| formula | symmetry | method | volume [Å3/atom] |
|---|---|---|---|
| AuCuAs2O2Se2 | P-4m2 | MACE-MPA-0 (machine-learned potential) | 15.7 |